Simulation summary

crystal & symmetry & system & method & undoped Seebeck coefficient at 600 K (scattering rate proportional to the DOS) [μV/K] \\
\hline
ThOTe & P4/nmm & temperature: 600, bands: hse06 & Boltzmann transport with scattering in proportion to the density of states (r²SCAN's bands fitted to HSE06's, with spin-orbit coupling) & 132 \\
Bi$_2$SrTe$_4$ & R$\bar{3}$m & temperature: 600, bands: hse06 & Boltzmann transport with scattering in proportion to the density of states (r²SCAN's bands fitted to HSE06's, with spin-orbit coupling) & -280 \\
Bi$_2$CaTe$_4$ & R$\bar{3}$m & temperature: 600, bands: hse06 & Boltzmann transport with scattering in proportion to the density of states (r²SCAN's bands fitted to HSE06's, with spin-orbit coupling) & -127 \\